L12 Pt3In [Pm-3m], (111) surface, 6.9 Å film | TM | vacuum work function 4.99 eV
(001) CaGe$_6$Mn$_4$ surface [I$\bar{4}$2m], 8.7 Å slab | DFT (r2SCAN) (remark: doubtful) | vacuum work function 4.84 eV
Pd2NiGe4 [R-3m], (11-20) surface, 5.8 Å film | hybrid DFT (HSE06) | vacuum work function 4.77 eV
ZrAuAl2 [Cmcm], (001) surface, 13.4 Å film | DFT (PBEsol) | vacuum work function 4.25 eV
(001) Au$_8$Mg$_2$Pd surface [C2/m], 18.6 Å slab | SOGGA | vacuum work function 4.74 eV
(010) Ca$_2$InZn$_3$ surface [Cm], 9.1 Å slab | DFT (PBEsol) | vacuum work function 3.69 eV
(100) InPd$_2$Y$_2$ surface [P4/mbm], 11.5 Å slab | MS-B86bl | vacuum work function 3.06 eV
lanthanum antimonide, (110)-cut slab, approximately 15 Å thick | DFT (r2SCAN) (remark: doubtful) | vacuum work function 3.43 eV
TaSnSSe3 [Pm], sheet, 1 layer | r2SCAN+D3(BJ) (remark: doubtful) | vacuum work function 5.26 eV
(111) Br$_6$Cs$_2$Np surface [Fm$\bar{3}$m], 19.0 Å slab | PBEsol+U+D3(BJ) (remark: doubtful) | vacuum work function 5.85 eV
(11$\bar{2}$0) Nb$_2$Ru surface [P$\bar{3}$m1], 9.0 Å slab | DFT (r2SCAN) | vacuum work function 4.44 eV
(110) AuZn$_2$Zr surface [F$\bar{4}$3m], 11.4 Å slab | DFT (PBEsol) | vacuum work function 4.37 eV
(101) Ge$_2$Hf$_3$ surface [P4/mbm], 9.7 Å slab | DFT (r2SCAN) | vacuum work function 3.75 eV
Cu$_4$NiPd, (110)-cut slab, approximately 9 Å thick | DFT (PBEsol) | vacuum work function 4.92 eV
Co$_2$Ni$_7$, (11$\bar{2}$0)-cut slab, slab thickness ca. 8 Å, Miller indices {211} referred to the underlying cubic lattice | DFT (PBEsol) | vacuum work function 4.90 eV
RhPd8 [I4/mmm], (110) surface, 11.6 Å film | MVS | vacuum work function 4.97 eV
(11$\bar{2}$0) AuC$_2$Hf$_4$Zn surface [P$\bar{6}$m2], 8.1 Å slab | DFT (r2SCAN) | vacuum work function 3.38 eV
(0001) Cu$_3$Pt surface [P6$_3$/mmc], 4.2 Å slab | r2SCAN+SOC | vacuum work function 5.08 eV
(11$\bar{2}$0) CaLiSn surface [P$\bar{6}$m2], 7.3 Å slab | mBEEF | vacuum work function 3.59 eV
CaBi [P4/mmm], (110) surface, 13.1 Å film | DFT-LDA | vacuum work function 3.83 eV
Ag3Cu4 [Cm], (010) surface, 4.1 Å film | DFT (PBEsol) | vacuum work function 4.38 eV
Mg5PdAg4, (101) film, about 13 Å thick ({510} on the underlying cubic axes), with Cu for the outermost Ag | hybrid DFT (HSE06) | vacuum work function 3.71 eV
(101) Al$_2$Ru$_5$Ta$_2$Ti surface [P4/mmm], 12.1 Å slab | HISS | vacuum work function 3.93 eV
(100) Ag$_4$Lu surface [I4/m], 9.9 Å slab | DFT (PBEsol) | vacuum work function 4.19 eV